Simulation summary

- a shorted capacitor of polar (Pca21) ZrO2 (111) between Mo-ended MoN(0001) electrodes, 6 cation planes thick, NiAs-type MoN strained to fit the film, abrupt single-domain model, polarization counted from cubic fluorite, at the interface that the polarization points toward: r2SCAN+rVV10 (remark: not checked against measurements; the film became distorted at an interface) number of contacts from film O to electrode Mo, normalized by interface area 17.5 per nm², minimum distance between O in the film and Mo in the electrode 2.15 Å, mean interfacial bond length between film O and electrode Mo 2.27 Å, number of contacts from film Zr to electrode Mo, normalized by interface area 37.2 per nm², minimum distance between Zr in the film and Mo in the electrode 2.79 Å, mean interfacial bond length between film Zr and electrode Mo 3.37 Å
- zero-bias (short-circuit) capacitor with Mo(110) contacts on both faces of a P42/nmc ZrO<sub>2</sub>(100) layer, 8 cation planes thick, clamped to the polar phase's lattice, pseudocubic indices, fourfold axis in the plane along the polar phase's long axis, bcc Mo strained to fit the film, abrupt single-domain model, at the narrower of its two interfaces: r2SCAN+rVV10 (remark: not checked against measurements) number of contacts from film O to electrode Mo, normalized by interface area 18.8 per nm², minimum distance between O in the film and Mo in the electrode 2.09 Å, mean interfacial bond length between film O and electrode Mo 2.20 Å, number of contacts from film Zr to electrode Mo, normalized by interface area 27.5 per nm², minimum distance between Zr in the film and Mo in the electrode 2.73 Å, mean interfacial bond length between film Zr and electrode Mo 3.34 Å
- shorted metal-ferroelectric-metal structure of Pca2_1 Hf<sub>0.5</sub>Zr<sub>0.5</sub>O<sub>2</sub>(001) with Mo(110) as top and bottom electrodes, 8 cation planes thick, ordered alloy, bcc Mo strained to fit the film, abrupt single-domain model, polarization counted from cubic fluorite, with 1/6 O added for each outermost cation at its top interface, polarized away from the top interface, at the interface that the polarization points toward: r2SCAN+rVV10 (remark: not checked against measurements) number of contacts from film O to electrode Mo, normalized by interface area 11.4 per nm², minimum distance between O in the film and Mo in the electrode 2.12 Å, mean interfacial bond length between film O and electrode Mo 2.18 Å, number of contacts from film Zr to electrode Mo, normalized by interface area 13.9 per nm², minimum distance between Zr in the film and Mo in the electrode 2.79 Å, mean interfacial bond length between film Zr and electrode Mo 3.18 Å
- shorted metal-ferroelectric-metal structure of Pca2_1 HfO<sub>2</sub>(001) with Mo(110) as top and bottom electrodes, 8 cation planes thick, bcc Mo strained to fit the film, abrupt single-domain model, polarization counted from cubic fluorite, at the interface that the polarization points toward: r2SCAN+rVV10 (remark: not checked against measurements) number of contacts from film O to electrode Mo, normalized by interface area 8.9 per nm², minimum distance between O in the film and Mo in the electrode 2.06 Å, mean interfacial bond length between film O and electrode Mo 2.14 Å, number of contacts from film Hf to electrode Mo, normalized by interface area 28.0 per nm², minimum distance between Hf in the film and Mo in the electrode 2.82 Å, mean interfacial bond length between film Hf and electrode Mo 3.23 Å